First-principles data

We ran HSE06+D3 on the yttrium bismuth selenide YBiSe3 (space group R3m) and found that its net magnetization is 0.0 μB/atom. When a neutral Cu vacancy defect in thallium copper tin sulfide Tl2Cu2SnS4 (space group Ibam) (Cu-rich) is calculated with r²SCAN, the defect formation enthalpy ΔH_f is 0.3 eV. When the tantalum niobium boride TaNb2B4 (space group Immm) is calculated with RPBE (remark: +0.45 eV on another face), the DFT-RPBE adsorption energy of atomic hydrogen minus that of OH is 0.75 eV. We ran r²SCAN on a (10-12)-oriented surface of EuIn2 intermetallic (space group P63/mmc) and found that its molecular N2 adsorption energy (DFT, r2SCAN) is -0.31 eV.